First-principles data

At the r²SCAN+rVV10 level, the reaction SiMe(NMe2)3 → SiC7H21N3(H)* (in which the surface's O-H bond parts, with what it took from the surface in brackets; SiMe(NMe2)3 = tris(dimethylamino)(methyl)silane) on amorphous SiO2 surface with an OH density of 4.1 nm⁻² (surface cell area 1.45 nm²) (remark: one patch of a glass that a learned potential made; the reference surface relaxed to a lower form; the slab has a lower form) shows a d_TS(N–H) of the bond formed in the reaction of 1.38 Å, an O–H separation at the saddle point for the bond that breaks of 1.16 Å and a lower limit of the transition-state imaginary frequency of 374 cm⁻¹.